## Pca2₁ Hf0.5Zr0.5O2 with 6.25% Al on cation sites and 3.12% F on anion sites, at zero stress, one Hf15Zr15Al2O62F2 SQS realization, spatially uniform switching, roles of polar and spacer layers exchanged
HSE06 on r2SCAN+rVV10 geometries results
remark: not checked against measurements; may be too low, as this method's own top may lie elsewhere; another path to the same state is lower
switching barrier: 29.9 meV per formula unit